DFT results

With r²SCAN, we obtain for a neutral Cu-on-Si antisite (site 3 of 3) in Ca2Cu4Si3P in P4mm (40-atom cell) a density of states within about 0.4 eV of the Fermi energy of 0.265 states/eV per atom.
With optB86b-vdW, we obtain for a neutral Al vacancy (site 4 of 4) in TiAl7 in C2/m (32-atom cell) a density of states within about 0.4 eV of the Fermi energy of 0.526 states/eV per atom.
With r²SCAN+rVV10, we obtain for La8Ir5Ni in I-4 a density of states within about 0.4 eV of the Fermi energy of 0.527 states/eV per atom.
With GGA-PBEsol, we obtain for PdPtAs4 in P2_1/c a density of states within about 0.4 eV of the Fermi energy of 0.146 states/eV per atom.
With r²SCAN, we obtain for a neutral Ge-on-Rh antisite (site 3 of 3) in Sc6Rh5Ge in Immm (24-atom cell) a density of states within about 0.4 eV of the Fermi energy of 0.509 states/eV per atom.
With DFT-LDA, we obtain for Mo3VSe7Te in Cm a density of states within about 0.4 eV of the Fermi energy of 0.438 states/eV per atom.
With HISS, we obtain for Sn replacing Al in NiZnAl4 in Fddd (1 in 16) a density of states within about 0.4 eV of the Fermi energy of 0.226 states/eV per atom.
Calculations on TiMo3 in Cmmm with HISS yield a density of states within about 0.4 eV of the Fermi energy of 0.585 states/eV per atom.
Calculations on Au3Ag in Pmm2 with GGA-PBEsol yield a density of states within about 0.4 eV of the Fermi energy of 0.277 states/eV per atom.
With SG4, we obtain for N replacing C (next to 4 W) in W2TiSiC4 in P3m1 (1 in 16) (remark: doubtful: the average over energy may be far from the value at the Fermi level itself, and can even change the other way) a density of states within about 0.4 eV of the Fermi energy of 0.408 states/eV per atom.
Calculations on a neutral O vacancy (site 1 of 3) in Ti4O in Pmmm (30-atom cell) with HSE (remark: doubtful: the average over energy may be far from the value at the Fermi level itself, and can even change the other way) yield a density of states within about 0.4 eV of the Fermi energy of 0.497 states/eV per atom.
With r²SCAN, we obtain for a neutral V-on-Ni antisite (site 3 of 3) in V3Ni5 in Pbam (32-atom cell) a density of states within about 0.4 eV of the Fermi energy of 1.034 states/eV per atom.
Calculations on Au replacing Cu in tetragonal SrCuO2 (1 in 8) with GGA-PBEsol yield a density of states within about 0.4 eV of the Fermi energy of 0.191 states/eV per atom.
With HSE, we obtain for Sc6SiS5 in C2/m a density of states within about 0.4 eV of the Fermi energy of 0.352 states/eV per atom.
With HSE, we obtain for Zn replacing In in ordered PdIn0.75Al0.25 in R3 (1 in 12) a density of states within about 0.4 eV of the Fermi energy of 0.291 states/eV per atom.
With HSE, we obtain for a neutral Pt-on-Au antisite in PtPd3Au2 in P4/mmm (24-atom cell) a density of states within about 0.4 eV of the Fermi energy of 0.812 states/eV per atom.